Calculated properties

gas-phase ligand exchange between WH2Cl3 and SiH4 to form WH3Cl2 and SiH3Cl by transition-state theory with Eckart tunneling on r2SCAN-D4//ωB97X-D3(BJ) (remark: not checked against measurements; a structure keeps a stray imaginary mode; strong spin-orbit coupling is left out) -> common logarithm of the high-pressure limiting rate coefficient in cm³ molecule⁻¹ s⁻¹ at 100 °C -22.3, common logarithm of the high-pressure limiting rate coefficient in cm³ molecule⁻¹ s⁻¹ at 200 °C -20.6, common logarithm of the high-pressure limiting rate coefficient in cm³ molecule⁻¹ s⁻¹ at 300 °C -19.4, common logarithm of the high-pressure limiting rate coefficient in cm³ molecule⁻¹ s⁻¹ at 400 °C -18.6
gas-phase ligand exchange between MoOCl4 and In(CH3)3 to form MoO(CH3)Cl3 and In(CH3)2Cl by transition-state theory with Eckart tunneling on PBE0-D3(BJ)//ωB97X-D3(BJ) (remark: not checked against measurements; part of the path wasn't followed, so the barrier may be higher; overstated, as the saddle lies below the reactants) -> common logarithm of the high-pressure limiting rate coefficient in cm³ molecule⁻¹ s⁻¹ at 100 °C -14.5, common logarithm of the high-pressure limiting rate coefficient in cm³ molecule⁻¹ s⁻¹ at 200 °C -14.9, common logarithm of the high-pressure limiting rate coefficient in cm³ molecule⁻¹ s⁻¹ at 300 °C -15.1, common logarithm of the high-pressure limiting rate coefficient in cm³ molecule⁻¹ s⁻¹ at 400 °C -15.2
gas-phase ligand exchange between Pt(CH3)2(CO)2 and AlH3 to form PtH(CH3)(CO)2 and AlH2(CH3) by transition-state theory with Eckart tunneling on PBE0-D3(BJ)//ωB97X-D3(BJ) (remark: not checked against measurements; a lower saddle may exist; overstated, as the saddle lies below the reactants) -> common logarithm of the high-pressure limiting rate coefficient in cm³ molecule⁻¹ s⁻¹ at 100 °C -9.7, common logarithm of the high-pressure limiting rate coefficient in cm³ molecule⁻¹ s⁻¹ at 200 °C -10.4, common logarithm of the high-pressure limiting rate coefficient in cm³ molecule⁻¹ s⁻¹ at 300 °C -10.9, common logarithm of the high-pressure limiting rate coefficient in cm³ molecule⁻¹ s⁻¹ at 400 °C -11.3
gas-phase reaction Ru(C2H5)Cp(CO)2 + Si(NH2)(OSiH3)3 → Ru(NH2)Cp(CO)2 + Si(OSiH3)3(CH2CH3), second reactant: a molecular model of an amino group on oxide; surface modeled: silicon oxynitride by transition-state theory with Eckart tunneling on ωB97M-V//ωB97X-D3(BJ) (remark: not checked against measurements; part of the path wasn't followed, so the barrier may be higher) -> common logarithm of the high-pressure limiting rate coefficient in cm³ molecule⁻¹ s⁻¹ at 100 °C -51.4, common logarithm of the high-pressure limiting rate coefficient in cm³ molecule⁻¹ s⁻¹ at 200 °C -44.4, common logarithm of the high-pressure limiting rate coefficient in cm³ molecule⁻¹ s⁻¹ at 300 °C -39.8, common logarithm of the high-pressure limiting rate coefficient in cm³ molecule⁻¹ s⁻¹ at 400 °C -36.6
gas-phase ligand exchange between GeH4 and Al(C2H5)3 to form GeH3CH2CH3 and AlH(C2H5)2 by transition-state theory with Eckart tunneling on r2SCAN-D4//ωB97X-D3(BJ) (remark: not checked against measurements) -> common logarithm of the high-pressure limiting rate coefficient in cm³ molecule⁻¹ s⁻¹ at 100 °C -28.0, common logarithm of the high-pressure limiting rate coefficient in cm³ molecule⁻¹ s⁻¹ at 200 °C -25.0, common logarithm of the high-pressure limiting rate coefficient in cm³ molecule⁻¹ s⁻¹ at 300 °C -23.1, common logarithm of the high-pressure limiting rate coefficient in cm³ molecule⁻¹ s⁻¹ at 400 °C -21.7
the gas-phase addition W((CH3)3CN)2(N(CH3)2)2 + SiH2Cl2 → W(SiH2ClNC(CH3)3)((CH3)3CN)(N(CH3)2)2Cl by transition-state theory with Eckart tunneling on ωB97M-V//ωB97X-D3(BJ) (remark: not checked against measurements; may be far slower at low pressure) -> common logarithm of the high-pressure limiting rate coefficient in cm³ molecule⁻¹ s⁻¹ at 100 °C -21.1, common logarithm of the high-pressure limiting rate coefficient in cm³ molecule⁻¹ s⁻¹ at 200 °C -20.2, common logarithm of the high-pressure limiting rate coefficient in cm³ molecule⁻¹ s⁻¹ at 300 °C -19.6, common logarithm of the high-pressure limiting rate coefficient in cm³ molecule⁻¹ s⁻¹ at 400 °C -19.1
gas-phase reaction between Pt(CH3)2(CO)2 and atomic Cl yielding Pt(CH2)(CH3)(CO)2 and HCl by abstraction by transition-state theory with Eckart tunneling on PBE0-D3(BJ)//ωB97X-D3(BJ) (remark: not checked against measurements; overstated, as the saddle lies below the reactants) -> common logarithm of the high-pressure limiting rate coefficient in cm³ molecule⁻¹ s⁻¹ at 100 °C -9.4, common logarithm of the high-pressure limiting rate coefficient in cm³ molecule⁻¹ s⁻¹ at 200 °C -9.4, common logarithm of the high-pressure limiting rate coefficient in cm³ molecule⁻¹ s⁻¹ at 300 °C -9.3, common logarithm of the high-pressure limiting rate coefficient in cm³ molecule⁻¹ s⁻¹ at 400 °C -9.3
the gas-phase protolysis MoOCl4 + CH3C(O)OH → MoO(CH3C(O)O)Cl3 + HCl by transition-state theory with Eckart tunneling on PW6B95-D3(BJ)//ωB97X-D3(BJ) (remark: the same calculation in ωB97M-V missed its lab check on rates; overstated, as the saddle lies below the reactants) -> common logarithm of the high-pressure limiting rate coefficient in cm³ molecule⁻¹ s⁻¹ at 100 °C -13.6, common logarithm of the high-pressure limiting rate coefficient in cm³ molecule⁻¹ s⁻¹ at 200 °C -13.8, common logarithm of the high-pressure limiting rate coefficient in cm³ molecule⁻¹ s⁻¹ at 300 °C -13.9, common logarithm of the high-pressure limiting rate coefficient in cm³ molecule⁻¹ s⁻¹ at 400 °C -14.0
gas-phase NH3 activation by CoH(PF3)3 through oxidative addition to yield CoH2(NH2)(PF3)3 by transition-state theory with Eckart tunneling on PW6B95-D3(BJ)//ωB97X-D3(BJ) (remark: the same calculation in ωB97M-V missed its lab check on rates; a lower saddle may exist; needs a change of spin, so may be far slower; may be far slower at low pressure; the pair may be trapped as a complex; a path in another spin may be far faster) -> log10 of the rate constant in cm³ molecule⁻¹ s⁻¹ (100 °C, quintet path, high-pressure limit) -57.3, log10 of the rate constant in cm³ molecule⁻¹ s⁻¹ (200 °C, quintet path, high-pressure limit) -47.7, log10 of the rate constant in cm³ molecule⁻¹ s⁻¹ (300 °C, quintet path, high-pressure limit) -41.4, log10 of the rate constant in cm³ molecule⁻¹ s⁻¹ (400 °C, quintet path, high-pressure limit) -37.0
Sb(N(CH3)2)3(g) + NH2(g) → Sb(CH3NCH2)(N(CH3)2)2(g) + NH3(g) by transition-state theory with Eckart tunneling on ωB97M-V//ωB97X-D3(BJ) -> common logarithm of the high-pressure limiting rate coefficient in cm³ molecule⁻¹ s⁻¹ at 100 °C -15.0, common logarithm of the high-pressure limiting rate coefficient in cm³ molecule⁻¹ s⁻¹ at 200 °C -14.6, common logarithm of the high-pressure limiting rate coefficient in cm³ molecule⁻¹ s⁻¹ at 300 °C -14.3, common logarithm of the high-pressure limiting rate coefficient in cm³ molecule⁻¹ s⁻¹ at 400 °C -14.1
gas-phase silylation reaction BBr3 + SiHCl3 → BBr2SiCl3 + HBr by transition-state theory with Eckart tunneling on PBE0-D3(BJ)//ωB97X-D3(BJ) (remark: not checked against measurements) -> common logarithm of the high-pressure limiting rate coefficient in cm³ molecule⁻¹ s⁻¹ at 100 °C -33.5, common logarithm of the high-pressure limiting rate coefficient in cm³ molecule⁻¹ s⁻¹ at 200 °C -29.6, common logarithm of the high-pressure limiting rate coefficient in cm³ molecule⁻¹ s⁻¹ at 300 °C -27.0, common logarithm of the high-pressure limiting rate coefficient in cm³ molecule⁻¹ s⁻¹ at 400 °C -25.2
the gas-phase abstraction Rh(EtCp)(cod) + OH → Rh(cyclo[C(CHCH3)CHCHCHCH])(cod) + H2O, cod: 1,5-cyclooctadiene by transition-state theory with Eckart tunneling on ωB97M-V//ωB97X-D3(BJ) (remark: not checked against measurements; overstated, as the saddle lies below the reactants) -> common logarithm of the high-pressure limiting rate coefficient in cm³ molecule⁻¹ s⁻¹ at 100 °C -10.2, common logarithm of the high-pressure limiting rate coefficient in cm³ molecule⁻¹ s⁻¹ at 200 °C -10.7, common logarithm of the high-pressure limiting rate coefficient in cm³ molecule⁻¹ s⁻¹ at 300 °C -11.1, common logarithm of the high-pressure limiting rate coefficient in cm³ molecule⁻¹ s⁻¹ at 400 °C -11.3
the gas-phase insertion RhH(CO)4 + GeH2 → Rh(GeH3)(CO)4 by transition-state theory with Eckart tunneling on PBE0-D3(BJ)//ωB97X-D3(BJ) (remark: the same calculation in ωB97M-V missed its lab check on rates; a lower saddle may exist; overstated, as the saddle lies below the reactants; may be far slower at low pressure) -> common logarithm of the high-pressure limiting rate coefficient in cm³ molecule⁻¹ s⁻¹ at 100 °C -9.5, common logarithm of the high-pressure limiting rate coefficient in cm³ molecule⁻¹ s⁻¹ at 200 °C -9.5, common logarithm of the high-pressure limiting rate coefficient in cm³ molecule⁻¹ s⁻¹ at 300 °C -9.5, common logarithm of the high-pressure limiting rate coefficient in cm³ molecule⁻¹ s⁻¹ at 400 °C -9.6
gas-phase abstraction by CH3 from the nickel aminoalkoxide Ni(dmap)2, yielding Ni(CH3N(CH3)CHCH(CH3)O)(dmap) and CH4, dmap: 1-dimethylamino-2-propoxide by transition-state theory with Eckart tunneling on ωB97M-V//ωB97X-D3(BJ) (remark: not checked against measurements) -> common logarithm of the high-pressure limiting rate coefficient in cm³ molecule⁻¹ s⁻¹ at 100 °C -18.6, common logarithm of the high-pressure limiting rate coefficient in cm³ molecule⁻¹ s⁻¹ at 200 °C -17.6, common logarithm of the high-pressure limiting rate coefficient in cm³ molecule⁻¹ s⁻¹ at 300 °C -16.8, common logarithm of the high-pressure limiting rate coefficient in cm³ molecule⁻¹ s⁻¹ at 400 °C -16.2
gas-phase proton-transfer reaction BH2Br + H2 → BH3 + HBr by transition-state theory with Eckart tunneling on PBE0-D3(BJ)//ωB97X-D3(BJ) (remark: the same calculation in ωB97M-V missed its lab check on rates) -> common logarithm of the high-pressure limiting rate coefficient in cm³ molecule⁻¹ s⁻¹ at 100 °C -22.5, common logarithm of the high-pressure limiting rate coefficient in cm³ molecule⁻¹ s⁻¹ at 200 °C -20.2, common logarithm of the high-pressure limiting rate coefficient in cm³ molecule⁻¹ s⁻¹ at 300 °C -18.7, common logarithm of the high-pressure limiting rate coefficient in cm³ molecule⁻¹ s⁻¹ at 400 °C -17.7
gas-phase reaction RuCp2 + Si(NH2)(OSiH3)3 → Ru(NH2)Cp + Si(OSiH3)3(cyclo[CHCHCHCHCH]), second reactant: a molecular model of an amino group on oxide; surface modeled: silicon oxynitride by transition-state theory with Eckart tunneling on r2SCAN-D4//ωB97X-D3(BJ) (remark: not checked against measurements; another of the model's groups binds in the highest saddle, which may lie too low) -> common logarithm of the high-pressure limiting rate coefficient in cm³ molecule⁻¹ s⁻¹ at 100 °C -53.9, common logarithm of the high-pressure limiting rate coefficient in cm³ molecule⁻¹ s⁻¹ at 200 °C -44.6, common logarithm of the high-pressure limiting rate coefficient in cm³ molecule⁻¹ s⁻¹ at 300 °C -39.7, common logarithm of the high-pressure limiting rate coefficient in cm³ molecule⁻¹ s⁻¹ at 400 °C -36.4
gas-phase CH4 activation by Ru(C6H6) through oxidative addition to yield RuH(C6H6)(CH3) by transition-state theory with Eckart tunneling on PBE0-D3(BJ)//ωB97X-D3(BJ) (ωB97X-V for some structures) (remark: the same calculation in ωB97M-V missed its lab check on rates; spin-contaminated; a lower saddle may exist; needs a change of spin, so may be far slower; a far lower saddle may exist; may be far slower at low pressure; a path in another spin may be far faster) -> log10 of the high-pressure-limit rate constant (cm³ molecule⁻¹ s⁻¹) for the singlet pathway at 100 °C -14.8, log10 of the high-pressure-limit rate constant (cm³ molecule⁻¹ s⁻¹) for the singlet pathway at 200 °C -14.3, log10 of the high-pressure-limit rate constant (cm³ molecule⁻¹ s⁻¹) for the singlet pathway at 300 °C -14.0, log10 of the high-pressure-limit rate constant (cm³ molecule⁻¹ s⁻¹) for the singlet pathway at 400 °C -13.7
gas-phase proton-transfer reaction SiF2(NH2)2 + NH3 → SiF(NH2)3 + HF by transition-state theory with Eckart tunneling on CCSD(T)//ωB97X-D3(BJ) (remark: the same calculation in ωB97M-V missed its lab check on rates) -> common logarithm of the high-pressure limiting rate coefficient in cm³ molecule⁻¹ s⁻¹ at 100 °C -27.6, common logarithm of the high-pressure limiting rate coefficient in cm³ molecule⁻¹ s⁻¹ at 200 °C -24.8, common logarithm of the high-pressure limiting rate coefficient in cm³ molecule⁻¹ s⁻¹ at 300 °C -22.9, common logarithm of the high-pressure limiting rate coefficient in cm³ molecule⁻¹ s⁻¹ at 400 °C -21.5
the gas-phase protolysis SiCl(OH)3 + H2O → Si(OH)4 + HCl by transition-state theory with Eckart tunneling on ωB97M-V//ωB97X-D3(BJ) (remark: this method missed its lab check on rates; part of the path wasn't followed, so the barrier may be higher) -> common logarithm of the high-pressure limiting rate coefficient in cm³ molecule⁻¹ s⁻¹ at 100 °C -21.4, common logarithm of the high-pressure limiting rate coefficient in cm³ molecule⁻¹ s⁻¹ at 200 °C -19.9, common logarithm of the high-pressure limiting rate coefficient in cm³ molecule⁻¹ s⁻¹ at 300 °C -18.9, common logarithm of the high-pressure limiting rate coefficient in cm³ molecule⁻¹ s⁻¹ at 400 °C -18.2
the gas-phase abstraction Zn(C2H5)2 + O → Zn(CH3CH)(C2H5) + OH by transition-state theory with Eckart tunneling on ωB97M-V//ωB97X-D3(BJ) (remark: in ωB97M-V at 300 °C it's limited by collisions, so only an upper bound; overstated, as the saddle lies below the reactants; the pair may be trapped as a complex) -> common logarithm of the high-pressure limiting rate coefficient in cm³ molecule⁻¹ s⁻¹ at 100 °C -9.2, common logarithm of the high-pressure limiting rate coefficient in cm³ molecule⁻¹ s⁻¹ at 200 °C -9.2, common logarithm of the high-pressure limiting rate coefficient in cm³ molecule⁻¹ s⁻¹ at 300 °C -9.1, common logarithm of the high-pressure limiting rate coefficient in cm³ molecule⁻¹ s⁻¹ at 400 °C -9.1
the gas-phase protolysis Rh(EtCp)(CO)2 + HCl → RhCl(CO)2 + EtCpH, EtCpH: 1-ethylcyclopentadiene by transition-state theory with Eckart tunneling on ωB97M-V//ωB97X-D3(BJ) (remark: this method missed its lab check on rates) -> common logarithm of the high-pressure limiting rate coefficient in cm³ molecule⁻¹ s⁻¹ at 100 °C -27.8, common logarithm of the high-pressure limiting rate coefficient in cm³ molecule⁻¹ s⁻¹ at 200 °C -24.8, common logarithm of the high-pressure limiting rate coefficient in cm³ molecule⁻¹ s⁻¹ at 300 °C -22.8, common logarithm of the high-pressure limiting rate coefficient in cm³ molecule⁻¹ s⁻¹ at 400 °C -21.4
gas-phase CH4 activation by Co(CH2CHCH2)(CO)2 through oxidative addition to yield CoH(CH2CHCH2)(CH3)(CO)2 by transition-state theory with Eckart tunneling on ωB97M-V//ωB97X-D3(BJ) (remark: this method missed its lab check on rates; may be far slower at low pressure) -> common logarithm of the high-pressure limiting rate coefficient in cm³ molecule⁻¹ s⁻¹ at 100 °C -30.9, common logarithm of the high-pressure limiting rate coefficient in cm³ molecule⁻¹ s⁻¹ at 200 °C -27.1, common logarithm of the high-pressure limiting rate coefficient in cm³ molecule⁻¹ s⁻¹ at 300 °C -24.6, common logarithm of the high-pressure limiting rate coefficient in cm³ molecule⁻¹ s⁻¹ at 400 °C -22.9
gas-phase ligand exchange between CrO2Cl2 and SiH2Cl2 to form CrH(O)2Cl and SiHCl3 by transition-state theory with Eckart tunneling on CCSD(T)//ωB97X-D3(BJ) (remark: not checked against measurements; its basis overbinds saddles with such heavy atoms, so the barrier is probably too low) -> common logarithm of the high-pressure limiting rate coefficient in cm³ molecule⁻¹ s⁻¹ at 100 °C -28.6, common logarithm of the high-pressure limiting rate coefficient in cm³ molecule⁻¹ s⁻¹ at 200 °C -25.7, common logarithm of the high-pressure limiting rate coefficient in cm³ molecule⁻¹ s⁻¹ at 300 °C -23.8, common logarithm of the high-pressure limiting rate coefficient in cm³ molecule⁻¹ s⁻¹ at 400 °C -22.5
gas-phase proton-transfer reaction TiI4 + CH3CH2OH → Ti(CH3CH2O)I3 + HI by transition-state theory with Eckart tunneling on PBE0-D3(BJ)//ωB97X-D3(BJ) (remark: the same calculation in ωB97M-V missed its lab check on rates) -> common logarithm of the high-pressure limiting rate coefficient in cm³ molecule⁻¹ s⁻¹ at 100 °C -15.8, common logarithm of the high-pressure limiting rate coefficient in cm³ molecule⁻¹ s⁻¹ at 200 °C -15.5, common logarithm of the high-pressure limiting rate coefficient in cm³ molecule⁻¹ s⁻¹ at 300 °C -15.2, common logarithm of the high-pressure limiting rate coefficient in cm³ molecule⁻¹ s⁻¹ at 400 °C -15.0